Ag$_{2}$Al$_{2}$S$_{3}$Te [#5] by DFT-HSE06 → formation energy -0.78 eV atom⁻¹
Cu$_{2}$SiSe$_{3}$ [#9] by DFT-PBEsol → formation energy -0.28 eV atom⁻¹
SnGePb$_{3}$Si$_{3}$ [#8] by DFT-PBEsol → formation energy 0.33 eV atom⁻¹
Nb$_{2}$Pt$_{2}$Se$_{3}$STe$_{4}$, sheet by PET-MAD-S 1.6 (machine-learned potential) → formation energy -0.54 eV atom⁻¹
MgHgSi$_{2}$As$_{4}$ [#40] by DFT (LDA) (remark: doubtful: it includes the strain energy of another functional's geometry) → formation energy -0.07 eV atom⁻¹
Mg2Cd3S4Te [I-4m2] by r²SCAN+D3(BJ)-ATM (remark: doubtful: it includes the strain energy of another functional's geometry) → formation energy -1.10 eV atom⁻¹
Cu$_{4}$Hg$_{2}$SnGeS$_{8}$ [#38] by PET-OMat-S (machine-learned potential) → formation energy -0.29 eV atom⁻¹
Ba$_{2}$ZnO$_{3}$ [#15] by DFT-HSE06 → formation energy -2.32 eV atom⁻¹